{"compound": "RhNi4", "space_group": "I4/m", "system": "(100) surface plane, 8.4 Å thick layer", "method": "r2SCAN meta-GGA", "mean distance to the nearest neighbour [Å]": 2.410, "distance between the film's outermost nuclei [Å]": 7.513, "shortest distance between two atoms [Å]": 2.319}